Formula	Space group	Method	Formation energy from the elements [eV atom⁻¹]
Sb3AsO2S4	P21	r2SCAN+D4	-0.62
Tl2TeBr6	P4/mnc	r2SCAN+rVV10	-0.68
Tl2(C3H6)(B12H12)	P1	r2SCAN+rVV10	-0.17
Os3GaSiP	P212121	DFT-r2SCAN	-0.21